DFT results

One CO2 molecule in amorphous-phase As₂Se₃ was studied in rev-vdW-DF2 on r²SCAN+rVV10 geometries (remark: not checked against measurements; a learned potential made the glass; in some cells a lower path may be missing, or the top is approximate, as no saddle converged), where its median activation energy of permeability for 5 model cells (peak of the lowest-barrier path across the glass, gas-phase reference) equals 0.78 eV and its energy barrier for diffusion along the easiest path through the glass (highest point minus lowest-energy site, median of 5 supercells) equals 0.95 eV.